Relaxed structures from a DFT study of Ga on Si's site near the interface of SiO2 on the polar faces of GaN

They can include metastable forms and reference structures, such as a clean host or a free molecule. Learned potentials proposed many of the starting structures, and made any amorphous part.

A periodic cell (Ga159H12N150O146Si65, charge -1), relaxed in HSE06:
532
Lattice="11.0371 11.4701 0 -11.9201 11.4701 0 0.483 -0.349 25.1699" pbc="T T T"
N -9.168 8.859 0.444
N 2.327 8.857 0.442
N -3.008 7.204 0.511
N -6.877 11.118 0.624
N 4.643 11.132 0.575
N -3.46 18.653 0.642
N -2.089 4.182 0.707
N 3.236 5.735 0.724
N 0.136 6.484 0.728
N -6.061 8.015 0.702
N 5.418 8.007 0.718
N -2.536 15.644 0.729
N 2.779 17.212 0.729
N -0.335 17.962 0.73
N -0.752 9.565 0.834
N 1.47 11.936 0.849
N -5.662 16.347 0.771
N 5.81 16.359 0.754
N -1.218 21.036 0.827
N -1.174 1.17 0.883
N 1.012 3.466 0.863
N -3.749 10.349 0.862
N -10.02 11.935 0.858
N -1.592 12.651 0.926
N -4.715 13.392 0.921
N 6.754 13.397 0.9
N 0.572 14.944 0.863
N -7.802 14.192 0.985
N 3.674 14.202 0.969
Ga -7.407 9.352 1.228
Ga 4.11 9.369 1.211
N 7.642 10.346 1.171
Ga -3.458 5.432 1.267
Ga 1.901 7.07 1.27
Ga -1.211 7.737 1.257
Ga -4.273 8.544 1.333
Ga -10.464 10.094 1.315
Ga 1.049 10.094 1.317
Ga 3.31 12.353 1.333
Ga -3.901 16.888 1.321
Ga 1.429 18.541 1.261
Ga -1.673 19.218 1.3
Ga -2.5 2.417 1.431
Ga 2.767 3.997 1.44
Ga -0.349 4.741 1.367
Ga 5.01 6.207 1.389
Ga 7.195 8.578 1.381
Ga 9.379 10.864 1.444
Ga -5.154 11.582 1.402
Ga 6.328 11.583 1.448
Ga -8.198 12.355 1.37
Ga 2.324 15.471 1.444
Ga -0.796 16.218 1.37
Ga 4.554 17.676 1.378
Ga 0.55 1.691 1.494
Ga -2.012 10.884 1.505
Ga 0.138 13.175 1.504
Ga -2.932 13.895 1.453
Ga -6.035 14.655 1.543
Ga 5.444 14.659 1.529
N -1.225 7.779 3.246
N -7.385 9.321 3.228
N 4.095 9.329 3.224
N -0.331 4.73 3.324
N -3.419 5.501 3.258
N 4.981 6.25 3.33
N -6.495 6.264 3.318
N 1.902 7.052 3.254
N -4.287 8.537 3.285
N -10.451 10.071 3.281
N 1.024 10.075 3.281
N -8.241 12.362 3.345
N 3.233 12.367 3.325
N -0.773 16.196 3.333
N -3.859 16.946 3.3
N 1.455 18.52 3.253
N -1.667 19.248 3.281
N 0.581 1.684 3.416
N 2.765 3.98 3.374
N 7.173 8.489 3.359
N -2.058 10.844 3.427
N 9.451 10.86 3.425
N -5.166 11.59 3.36
N 6.271 11.64 3.419
N 0.143 13.151 3.425
N -2.964 13.901 3.406
N 8.509 13.913 3.387
N 5.424 14.679 3.442
N 2.325 15.453 3.377
N -6.052 14.659 3.456
Ga 0.124 6.527 3.901
Ga -2.969 7.262 3.936
Ga 5.406 8.047 3.946
Ga -6.065 8.054 3.924
Ga -9.133 8.818 3.928
Ga 2.356 8.823 3.926
Ga -0.73 9.541 3.947
Ga 7.636 10.322 3.873
Ga 2.771 17.247 3.948
Ga -0.322 17.997 3.914
Ga -1.18 21.024 3.95
Ga -1.192 1.165 4.019
Ga 0.998 3.474 3.991
Ga -2.104 4.24 3.957
Ga -5.165 5.007 3.979
Ga 3.215 5.771 3.951
Ga -3.84 10.315 3.975
Ga -6.936 11.08 3.965
Ga 4.533 11.09 3.982
Ga -10.016 11.848 3.959
Ga 1.474 11.853 3.961
Ga -1.627 12.638 4.029
Ga -4.727 13.371 4.019
Ga 6.746 13.391 4.029
Ga -7.839 14.152 4.006
Ga 3.643 14.152 3.999
Ga 0.558 14.949 4
Ga -2.539 15.704 3.981
Ga -5.607 16.467 3.998
Ga -3.416 18.723 3.965
N 0.995 3.464 5.925
N -2.11 4.251 5.911
N -5.177 5.009 5.929
N 3.224 5.762 5.899
N 0.125 6.525 5.876
N -2.974 7.279 5.901
N 5.41 8.048 5.92
N -6.054 8.053 5.898
N -9.129 8.828 5.895
N 2.347 8.83 5.893
N -0.731 9.557 5.901
N -3.843 10.322 5.931
N 7.632 10.326 5.898
N -6.934 11.09 5.929
N 4.531 11.09 5.946
N -10.028 11.853 5.916
N 1.451 11.854 5.919
N 0.554 14.933 5.934
N -2.547 15.71 5.931
N -5.619 16.471 5.944
N 2.785 17.236 5.897
N -0.313 17.989 5.889
N -3.411 18.738 5.929
N -1.171 21.025 5.91
N -1.634 12.632 5.978
N 9.842 12.642 5.973
N -4.746 13.385 5.956
N 6.731 13.402 5.964
N -7.845 14.164 5.957
N 3.633 14.166 5.954
Ga -0.333 4.733 6.521
Ga 1.905 7.041 6.498
Ga -1.209 7.792 6.532
Ga 7.187 8.559 6.547
Ga -2.064 10.818 6.544
Ga 9.401 10.818 6.52
Ga 6.319 11.595 6.543
Ga -8.273 12.364 6.549
Ga -2.98 13.921 6.544
Ga 8.498 13.928 6.536
Ga -0.773 16.202 6.538
Ga 1.462 18.509 6.505
Ga -1.649 19.262 6.54
Ga 0.589 1.673 6.556
Ga 2.746 3.995 6.551
Ga -3.428 5.511 6.587
Ga 4.979 6.271 6.578
Ga -4.292 8.547 6.567
Ga -7.369 9.311 6.569
Ga 4.105 9.312 6.581
Ga 1.015 10.083 6.569
Ga -5.166 11.598 6.567
Ga 3.206 12.367 6.559
Ga 0.153 13.144 6.566
Ga -6.065 14.686 6.558
Ga 5.412 14.694 6.557
Ga 2.307 15.467 6.554
Ga -3.868 16.977 6.601
Ga 4.539 17.745 6.569
Ga 0.57 21.552 6.568
N 1.925 7.047 8.427
N 1.481 18.514 8.434
N 0.603 1.67 8.516
N 2.713 4.01 8.493
N -0.343 4.716 8.467
N 4.984 6.269 8.541
N -1.222 7.799 8.487
N -4.286 8.557 8.534
N 7.193 8.558 8.527
N -7.354 9.315 8.547
N 1.011 10.093 8.549
N -2.047 10.81 8.495
N 9.428 10.811 8.483
N -5.158 11.606 8.524
N 6.319 11.611 8.514
N -8.28 12.371 8.502
N 3.194 12.375 8.511
N 0.162 13.14 8.526
N -3.001 13.924 8.473
N 8.476 13.929 8.464
N -6.079 14.696 8.506
N 5.394 14.706 8.507
N 2.27 15.484 8.498
N -0.783 16.185 8.484
N 4.542 17.745 8.536
N -1.658 19.267 8.497
N 0.572 21.564 8.546
N -3.454 5.51 8.554
N 4.12 9.315 8.559
N -3.891 16.976 8.567
Ga 0.155 6.521 8.986
Ga -1.654 12.643 9.011
Ga 9.821 12.641 8.996
Ga -0.287 17.99 9.004
Ga -2.112 4.223 9.119
Ga 2.327 8.796 9.138
Ga 7.668 10.342 9.149
Ga -6.936 11.133 9.115
Ga 4.545 11.136 9.112
Ga -4.759 13.416 9.126
Ga 6.716 13.419 9.116
Ga -7.875 14.199 9.053
Ga 3.601 14.201 9.058
Ga -2.551 15.692 9.136
Ga 1.887 20.266 9.129
Ga 0.971 3.461 9.173
Ga 3.209 5.772 9.169
Ga -2.973 7.283 9.191
Ga -6.022 8.026 9.201
Ga 5.461 8.025 9.194
Ga -0.734 9.544 9.2
Ga -3.808 10.34 9.161
Ga -10.018 11.868 9.211
Ga 1.461 11.865 9.225
Ga 0.53 14.932 9.188
Ga -5.659 16.453 9.239
Ga 5.815 16.459 9.241
Ga 2.768 17.245 9.175
Ga -3.415 18.758 9.189
Ga -1.179 21.017 9.19
N 0.217 6.527 10.849
N -1.691 12.658 10.888
N 9.785 12.659 10.875
N -7.938 14.232 10.938
N 3.535 14.233 10.942
N -0.228 17.993 10.872
N -2.13 4.213 11.059
N 3.218 5.767 11.092
N 2.366 8.804 11.089
N -3.741 10.371 11.11
N 7.735 10.374 11.103
N -6.949 11.153 11.1
N 4.528 11.155 11.098
N -4.8 13.427 11.074
N 6.673 13.434 11.068
N -2.57 15.682 11.079
N 2.777 17.242 11.101
N 1.926 20.274 11.075
N 0.889 3.435 11.198
N -2.978 7.272 11.169
N -6.001 8.057 11.224
N 5.48 8.053 11.218
N -0.693 9.491 11.242
N 0.447 14.906 11.216
N -3.418 18.749 11.169
N -1.135 20.963 11.235
N -9.997 11.885 11.265
N 1.481 11.878 11.283
N -5.708 16.426 11.253
N 5.76 16.435 11.264
Ga 4.125 9.343 11.449
Ga -7.359 9.345 11.457
Ga -0.382 4.851 11.582
Ga 8.473 13.889 11.642
Ga -0.827 16.323 11.617
Ga 0.427 1.58 11.679
Ga -1.137 7.601 11.651
Ga -1.944 10.913 11.668
Ga 9.532 10.914 11.655
Ga -5.127 11.632 11.691
Ga 6.352 11.635 11.68
Ga -8.181 12.519 11.716
Ga 3.298 12.52 11.725
Ga -0.012 13.048 11.698
Ga -3.004 13.887 11.656
Ga -6.206 14.59 11.712
Ga 5.266 14.593 11.714
Ga -1.582 19.076 11.658
Ga 2.709 4 11.776
Ga -3.468 5.452 11.763
Ga 1.886 7.001 11.769
Ga 2.268 15.474 11.785
Ga -3.908 16.931 11.77
Ga 1.444 18.479 11.775
Ga 4.905 6.27 11.943
Ga -4.213 8.625 11.875
Ga 7.264 8.627 11.874
Ga 1.09 10.036 11.916
Ga 0.648 21.513 11.889
Ga 4.454 17.752 11.97
O -0.869 6.076 13.023
O -1.308 17.542 13.069
O -0.96 11.819 13.176
O 10.514 11.81 13.161
O -7.042 13.519 13.192
O 4.405 13.525 13.2
H 2.72 3.93 13.306
H 1.656 6.935 13.281
H 2.288 15.416 13.316
H 1.23 18.429 13.29
O -5.27 11.309 13.431
O 6.203 11.336 13.425
O -2.984 13.467 13.418
O 8.5 13.473 13.406
O -3.293 5.288 13.556
O -9.973 9.803 13.625
O -3.752 16.837 13.564
O -4.071 8.949 13.668
O 7.388 8.964 13.666
O 1.452 9.772 13.667
O 4.761 6.376 13.766
O 4.279 17.931 13.795
Si -1.868 5.587 14.217
Si -2.098 12.412 14.241
Si 9.379 12.408 14.224
Si -2.333 17.08 14.258
Si -4.397 10.365 14.389
Si 7.069 10.384 14.38
O -2.973 11.128 14.726
O 8.497 11.136 14.719
Si -6.954 13.887 14.794
Si 4.477 13.912 14.799
O 5.551 15.151 14.833
O -1.271 4.264 14.892
O 3.129 8.067 14.907
Si -9.124 9.535 14.947
Si 2.374 9.493 14.941
O 3.547 10.629 14.939
O -5.845 15.087 14.865
O -1.804 15.728 14.947
O -7.904 10.613 14.963
O 2.595 19.544 15.01
Si 3.904 6.662 15.099
Si 3.419 18.164 15.144
O 2.798 5.472 15.314
O -1.872 6.823 15.258
O -8.395 14.383 15.325
O 3.031 14.38 15.345
O 2.346 16.943 15.326
O -2.307 18.288 15.338
O -0.909 1.687 15.444
O -1.358 13.167 15.463
O 0.999 3.458 15.647
O -5.357 10.249 15.704
O 6.104 10.272 15.693
O -6.492 12.661 15.724
O 4.963 12.685 15.722
O 0.508 14.982 15.697
Si -0.572 3.21 15.887
Si 2.493 4.005 15.918
Si -1.06 14.693 15.933
O -4.201 5.958 15.961
Si -6.725 11.075 15.976
Si 4.729 11.09 15.952
Si 2.019 15.491 15.951
Si 6.296 15.88 16.078
O -4.531 17.257 16.066
O -10.033 9.748 16.248
Si -5.155 15.746 16.178
O 1.541 9.581 16.309
Si -2.999 6.987 16.39
O 4.768 6.768 16.503
Si -3.403 18.365 16.514
O -6.761 6.796 16.559
O -3.276 8.569 16.619
O 7.498 14.93 16.561
O -4.055 14.707 16.732
O 8.158 8.463 16.769
O -0.962 9.888 16.862
O -1.475 21.282 16.976
O -6.344 15.887 17.271
O 5.186 15.942 17.26
O -1.131 3.394 17.413
O 2.581 4.086 17.507
Si 0.504 9.597 17.517
Si -2.445 9.672 17.48
O -7.214 10.813 17.493
O 4.22 10.799 17.459
O -1.604 14.851 17.465
O 2.153 15.582 17.535
Si 0.05 21.083 17.513
Si 8.975 9.591 17.602
O 8.072 10.925 17.694
O -3.353 10.992 17.681
Si 5.231 5.912 17.819
O -2.418 6.488 17.813
Si -2.682 3.288 17.928
Si 4.801 17.41 17.853
O -2.825 17.9 17.946
Si -3.121 14.669 18.064
O 0.22 19.632 18.208
O 0.534 8.169 18.302
O 0.916 10.794 18.545
O 6.548 6.409 18.64
O -10.607 10.809 18.554
O 8.015 13.349 18.596
O -4.906 6.45 18.675
Si 2.716 4.843 18.907
O 4.02 5.804 18.876
Si 7.513 11.862 18.899
O -3.287 13.283 18.855
Si 2.292 16.318 18.95
O 3.63 17.237 18.939
O -3.14 4.386 19.032
Si -3.371 5.993 19.026
O -2.106 9.198 18.997
Si -7.012 11.322 19.018
Si 4.402 11.28 18.992
Si -3.888 11.798 18.996
O 5.942 11.737 19.12
O -5.478 11.799 19.128
O -3.638 15.801 19.099
Si -3.865 17.415 19.113
O 1.429 5.781 19.195
O 9.284 9.226 19.179
O 3.517 12.614 19.239
O 1.031 17.283 19.247
O -7.92 12.644 19.261
Si 0.988 7.287 19.589
Si 0.644 18.833 19.566
O 2.889 3.644 19.955
O 4.003 10.045 19.989
O -7.382 10.099 20.03
O 2.448 15.095 19.978
Si -10.703 11.311 20.093
Si 0.756 11.306 20.082
O 1.998 19.531 20.12
O 2.278 8.01 20.235
O 1.677 1.373 20.326
O -3.334 11.066 20.335
O 8.185 11.366 20.285
O 1.223 12.833 20.337
Si 2.698 13.54 20.299
Si -8.774 13.563 20.295
O -2.88 6.623 20.418
Si -2.052 10.094 20.353
Si 9.352 10.284 20.403
O -0.787 11.086 20.483
O -3.54 18.053 20.524
O -0.255 7.136 20.638
O 10.724 11.091 20.556
O -0.543 18.911 20.632
Si 2.873 9.341 20.939
Si -8.537 9.366 20.92
O -9.763 10.414 21.032
O 1.663 10.405 21.058
Si -1.72 7.355 21.28
Ga -2.16 18.817 21.344
O -2.014 8.938 21.462
O 3.597 13.599 21.635
O 9.077 9.318 21.706
O -7.917 13.661 21.656
O -8.211 8.896 22.445
O -6.558 11.511 22.368
O 4.987 11.477 22.402
O 3.271 8.901 22.455
O -1.84 6.744 22.797
Si 4.439 12.912 22.821
Si -7.065 12.956 22.819
O -2.111 18.22 23.063
Si 8.765 9.993 23.264
O 5.831 8.926 23.403
O -5.742 8.957 23.433
O 7.604 11.057 23.434
O 4.963 4.487 23.514
O 1.159 7.646 23.526
O 4.47 15.929 23.53
O 0.707 19.132 23.533
O -1.662 2.238 23.609
O -0.408 4.614 23.557
O 2.372 5.061 23.558
O 10.174 10.641 23.619
O -5.855 13.714 23.584
O 5.642 13.707 23.576
O -3.53 15.847 23.647
O -0.801 15.974 23.584
O 1.876 16.551 23.579
O -3.102 4.414 23.652
O -4.501 6.558 23.665
O 7.069 6.583 23.729
O 0.692 12.633 23.745
O -2.14 13.665 23.657
O 1.154 1.223 23.779
O 4.338 6.915 23.818
O -3.153 8.625 23.841
Si 2.332 8.695 23.785
Ga -5.865 10.698 23.806
Ga 5.84 10.673 23.768
O -4.117 11.209 23.829
O 3.851 18.375 23.816
Si 1.879 20.176 23.773
Ga 0.802 5.894 23.94
Si -2.945 7.039 23.942
O -9.752 10.224 23.858
O 1.699 10.197 23.87
O -1.556 10.631 23.852
O 3.269 12.523 23.938
Ga 0.279 17.389 23.926
O -8.202 12.54 23.961
Ga -5.284 15.471 23.985
Ga 6.167 15.48 23.975
Ga -0.603 0.886 24.101
Si -1.669 3.771 24.054
Si 3.819 5.394 24.099
Si 5.803 7.549 24.124
Si -5.733 7.555 24.105
O 8.488 8.647 24.072
Ga -1.047 12.342 24.123
Si -2.111 15.208 24.073
Si 3.33 16.856 24.102
Si -3.303 18.512 24.085
Si -3.023 10.154 24.265
Si 1.901 11.745 24.261
Si -9.579 11.767 24.272
H 1.503 3.05 25.012
H -0.331 9.341 24.991
H 7.205 13.032 25.047
H 1.057 14.552 25.01
H -0.791 20.778 24.98
H -4.257 13.014 25.067
H -7.238 13.858 25.141
H 4.228 13.882 25.125
